DFT results

Crystal	Space group	System	Theory	Mean density of states in a window of roughly ±0.4 eV centred on EF [states/eV per atom]
WTiMo2Te8	P1	point defect Ti_Mo (q = 0) (site 1 of 2), 24-atom cell	r2SCAN	0.590
WPt6Ag	P4/mmm	point defect Va_W (q = 0), 32-atom cell	HSE06	0.644